{"formula": "ordered AlSe₀.₅S₀.₅", "case": "two-dimensional (2D) nanosheet", "xc": "BLYP+D3", "remark": "doubtful", "E_vac − E_VBM [eV]": 5.68}
{"formula": "GeC", "case": "two-dimensional (2D) nanosheet, two layers, turned 180°, C over Ge", "xc": "DFT-LDA", "E_vac − E_VBM [eV]": 4.79}
{"formula": "Y2Te2Se", "case": "sheet, two layers, turned 180°, Te over Y", "xc": "hybrid DFT (HSE06)", "remark": "doubtful", "E_vac − E_VBM [eV]": 6.24}
{"formula": "ZrSSe", "case": "two-dimensional (2D) nanosheet", "xc": "DFT-LDA", "remark": "doubtful", "E_vac − E_VBM [eV]": 5.87}
{"formula": "PtSSe", "case": "two-dimensional (2D) nanosheet, two layers, parallel, Se over Pt", "xc": "DFT (PBE)", "remark": "doubtful", "E_vac − E_VBM [eV]": 6.11}
{"formula": "BiSbSe₂Te", "case": "two-dimensional (2D) nanosheet, two layers, parallel, Se over Bi", "xc": "r2SCAN+rVV10", "E_vac − E_VBM [eV]": 5.71}
{"formula": "InSbSe₂Te", "case": "two-dimensional (2D) nanosheet, two layers, turned 180°, Te over Se", "xc": "PBE+D4+SOC", "remark": "doubtful", "E_vac − E_VBM [eV]": 5.55}
{"formula": "Bi₂Te₃", "case": "two-dimensional (2D) nanosheet, two layers, turned 180°, Te over Bi", "xc": "DFT-LDA", "remark": "doubtful", "E_vac − E_VBM [eV]": 5.24}
{"formula": "WSSe", "case": "two-dimensional (2D) nanosheet, two layers, parallel, Se over W", "xc": "DFT (PBE)", "remark": "doubtful", "E_vac − E_VBM [eV]": 5.67}
{"formula": "InGaSe2", "case": "sheet, two layers, parallel, Se over Ga", "xc": "PBE+D3(BJ)", "remark": "doubtful", "E_vac − E_VBM [eV]": 5.37}
{"formula": "Tl₂O", "case": "two-dimensional (2D) nanosheet", "xc": "SCAN", "E_vac − E_VBM [eV]": 5.03}
{"formula": "MoSe₂", "case": "two-dimensional (2D) nanosheet, two layers, turned 180°, Se over Mo", "xc": "hybrid DFT (HSE06)", "E_vac − E_VBM [eV]": 5.47}
{"formula": "ordered In₀.₅Ga₀.₅O", "case": "two-dimensional (2D) nanosheet, two layers, turned 180°, O over O", "xc": "optB88-vdW", "remark": "doubtful", "E_vac − E_VBM [eV]": 7.66}
{"formula": "NiSO", "case": "two-dimensional (2D) nanosheet", "xc": "DFT-LDA", "remark": "doubtful", "E_vac − E_VBM [eV]": 5.76}
{"formula": "SbGaSe₂S", "case": "two-dimensional (2D) nanosheet", "xc": "HSEsol", "remark": "doubtful", "E_vac − E_VBM [eV]": 5.80}
{"formula": "GaTe", "case": "two-dimensional (2D) nanosheet, two layers, turned 180°, Te over Ga", "xc": "HSEsol", "E_vac − E_VBM [eV]": 5.30}